[r²SCAN] ErAuCu₄ (space group F4̄3m, No. 216): total magnetic moment per atom = 0.48 μ_B/atom
[GGA-PBEsol] CoCu₅ (space group P4/mmm, No. 123), under uniaxial strain of +1.5% in the [001] direction: total magnetic moment per atom = 0.27 μ_B/atom
[r²SCAN] CoNiCu₂ (space group I4̄m2, No. 119): total magnetic moment per atom = 0.59 μ_B/atom
[GGA-PBEsol] Sr₂Cr₃As₂O₂ (space group I4̄m2, No. 119): total magnetic moment per atom = 0.36 μ_B/atom